SiO2 (P1), neutral H interstitial, 24-atom cell, Si-rich | DFT-r2SCAN | defect formation enthalpy ΔH<sub>f</sub>: 2.27 eV
strontium orthotitanate (Immm), neutral O monovacancy (site 3 of 3), -0.75% biaxial (100) strain, 35-atom supercell, elemental reference states | MACE-MPA-0 (machine-learned potential) | defect formation enthalpy ΔH<sub>f</sub>: 5.13 eV
β-titanium trichloride, neutral Cl interstitial, in the titanium-rich limit, using a cell of 24 atoms | MACE-MPA-0 (machine-learned potential) (remark: doubtful: it includes the strain energy of another functional's geometry) | defect formation enthalpy ΔH<sub>f</sub>: 3.15 eV
H<sub>4</sub>PF (P6<sub>3</sub>mc), neutral F monovacancy, relative to the pure elements, supercell of 36 atoms | PBE+D3 (remark: doubtful: it includes the strain energy of another functional's geometry) | defect formation enthalpy ΔH<sub>f</sub>: 5.38 eV
GeSi<sub>2</sub>N<sub>4</sub> (Pm), neutral Ge interstitial, relative to the pure elements, supercell of 42 atoms | revPBE+D3(BJ) (remark: doubtful: it includes the strain energy of another functional's geometry) | defect formation enthalpy ΔH<sub>f</sub>: 4.57 eV
Zn<sub>3</sub>Cd<sub>2</sub>SeTe<sub>4</sub> (Cm), neutral antisite Zn on the Te sublattice (site 4 of 4), relative to the pure elements, supercell of 30 atoms | DFT (LDA) (remark: doubtful: it includes the strain energy of another functional's geometry) | defect formation enthalpy ΔH<sub>f</sub>: 3.63 eV
Sc<sub>2</sub>CO (R-3m), neutral Sc monovacancy, relative to the pure elements, supercell of 28 atoms | DFT-r2SCAN | defect formation enthalpy ΔH<sub>f</sub>: 7.30 eV
Au<sub>7</sub>Cu (Fm-3m), neutral Au monovacancy (next to 12 Au), in the gold-rich limit, using a cell of 32 atoms | DFT-PBE | defect formation enthalpy ΔH<sub>f</sub>: 0.25 eV
B8 magnesium telluride, neutral O interstitial, in the magnesium-rich limit, using a cell of 48 atoms | DFT-r2SCAN | defect formation enthalpy ΔH<sub>f</sub>: -1.57 eV
B20 manganese monosilicide (P2<sub>1</sub>3), neutral antisite Si on the Mn sublattice, in the manganese-rich limit, using a cell of 32 atoms | DFT-PBEsol | defect formation enthalpy ΔH<sub>f</sub>: 2.74 eV
Ga3PAsSb (P3m1), neutral Ga vacancy (next to 1 As and 3 Sb), 24-atom cell, from the pure elements | PET-MAD-S 1.6 (machine-learned potential) | defect formation enthalpy ΔH<sub>f</sub>: 1.97 eV
NbTaO<sub>5</sub> (Pm), neutral O monovacancy (site 5 of 5), relative to the pure elements, supercell of 28 atoms | LAK (remark: doubtful: it includes the strain energy of another functional's geometry) | defect formation enthalpy ΔH<sub>f</sub>: 6.06 eV
monoclinic GaInO<sub>3</sub>, neutral O monovacancy (site 1 of 3), relative to the pure elements, supercell of 30 atoms | SevenNet-l3i5 (machine-learned potential) | defect formation enthalpy ΔH<sub>f</sub>: 4.15 eV
Ga<sub>2</sub>Al<sub>2</sub>AsPSb<sub>2</sub> (Pm), neutral antisite Al on the Sb sublattice (site 2 of 2), relative to the pure elements, supercell of 32 atoms | rSCAN (remark: doubtful: it includes the strain energy of another functional's geometry) | defect formation enthalpy ΔH<sub>f</sub>: 2.03 eV
Al<sub>2</sub>GaInO<sub>6</sub> (Cm), neutral O monovacancy (next to 3 Al and 1 Ga), relative to the pure elements, supercell of 30 atoms | DFT (LDA) | defect formation enthalpy ΔH<sub>f</sub>: 5.78 eV
Zn<sub>2</sub>MgO<sub>3</sub> (P-3m1), neutral antisite Mg on the Zn sublattice, 24-atom supercell under +3% (0001) biaxial strain ({111} of the parent cubic lattice), pure-element chemical potentials | DFT-PBE (remark: doubtful: it includes the strain energy of another functional's geometry) | defect formation enthalpy ΔH<sub>f</sub>: -2.82 eV
SrHfSb2Te2 (P4mm), neutral Te-on-Sb antisite, 24-atom cell, from the pure elements | DFT-r2SCAN | defect formation enthalpy ΔH<sub>f</sub>: 0.04 eV
ordered HfS<sub>1.5</sub>Se<sub>0.5</sub> (P3m1), neutral Se monovacancy, relative to the pure elements, supercell of 24 atoms | r²SCAN+D3(BJ) | defect formation enthalpy ΔH<sub>f</sub>: 4.07 eV
zinc-blende GaSb (F-43m), neutral Ga vacancy, 32-atom cell, Ga-rich | PET-MAD-S 1.6+D3(BJ) (machine-learned potential) | defect formation enthalpy ΔH<sub>f</sub>: 2.26 eV
ordered Ge<sub>0.375</sub>Si<sub>0.625</sub> (R3m), neutral Ge monovacancy (site 3 of 3), in the silicon-rich limit, using a cell of 32 atoms | PET-MAD-S 1.6 (machine-learned potential) | defect formation enthalpy ΔH<sub>f</sub>: 3.86 eV
MgCoGeO4 (Imma), neutral O vacancy (next to 1 Co, 1 Ge and 2 Mg), 28-atom cell, from the pure elements | BLYP (remark: doubtful: it includes the strain energy of another functional's geometry) | defect formation enthalpy ΔH<sub>f</sub>: 4.45 eV
GeSi2O6 (C2), neutral O vacancy (site 1 of 3), 36-atom cell, from the pure elements | DFT-PBEsol (remark: doubtful) | defect formation enthalpy ΔH<sub>f</sub>: 4.00 eV
SnGe<sub>2</sub>N<sub>4</sub> (Imma), neutral N monovacancy (next to 3 Ge and 1 Sn), relative to the pure elements, supercell of 28 atoms | MACE-MPA-0 (machine-learned potential) | defect formation enthalpy ΔH<sub>f</sub>: 1.32 eV
InGaPSb (R3m), neutral In vacancy, 28-atom cell, from the pure elements | r²SCAN+SOC (remark: doubtful: it includes the strain energy of another functional's geometry) | defect formation enthalpy ΔH<sub>f</sub>: 1.59 eV
ordered Ge<sub>0.125</sub>Si<sub>0.875</sub> (P-43m), neutral Cu interstitial, in the silicon-rich limit, using a cell of 32 atoms | DFT-PBEsol | defect formation enthalpy ΔH<sub>f</sub>: 1.38 eV
ordered Ge<sub>0.75</sub>Si<sub>0.25</sub> (P6<sub>3</sub>mc), neutral Ge monovacancy (next to 1 Ge and 3 Si), in the germanium-rich limit, using a cell of 32 atoms | DFT-PBEsol (remark: doubtful: it includes the strain energy of another functional's geometry) | defect formation enthalpy ΔH<sub>f</sub>: 1.91 eV
Al<sub>3</sub>Ga<sub>3</sub>PSb<sub>5</sub> (P3m1), neutral Sb monovacancy (site 1 of 5), relative to the pure elements, supercell of 36 atoms | PET-OMat-S (machine-learned potential) | defect formation enthalpy ΔH<sub>f</sub>: 2.73 eV
Ir<sub>3</sub>Ti<sub>3</sub>GeSi<sub>2</sub> (P3), neutral Si monovacancy (next to 6 Ir and 3 Ti), relative to the pure elements, supercell of 27 atoms | PET-OMat-S (machine-learned potential) | defect formation enthalpy ΔH<sub>f</sub>: 1.73 eV
Al<sub>2</sub>Ga<sub>2</sub>InAs<sub>5</sub> (Cm), neutral As monovacancy (next to 1 Al and 3 In), relative to the pure elements, supercell of 30 atoms | PET-OMat-S (machine-learned potential) | defect formation enthalpy ΔH<sub>f</sub>: 1.76 eV
Ni<sub>3</sub>Pd<sub>2</sub> (I4/mmm), neutral antisite Pd on the Ni sublattice (next to 4 Ni and 8 Pd), in the palladium-rich limit, using a cell of 25 atoms | PET-OMat-S (machine-learned potential) | defect formation enthalpy ΔH<sub>f</sub>: 0.08 eV
Sb2SSeTe, neutral S vacancy in a sheet, 35-atom cell, from the pure elements | DFT-PBEsol | defect formation enthalpy ΔH<sub>f</sub>: 1.40 eV
ordered Ge<sub>0.5</sub>Si<sub>0.5</sub>O<sub>2</sub> (P-42<sub>1</sub>m), neutral antisite Ge on the Si sublattice, relative to the pure elements, supercell of 24 atoms | MACE-MPA-0 (machine-learned potential) | defect formation enthalpy ΔH<sub>f</sub>: 3.11 eV